Simulation summary

r2SCAN+rVV10 run on Ba2CaCu2Si2 [P-3m1] finished: mean atomic volume = 28 Å3/atom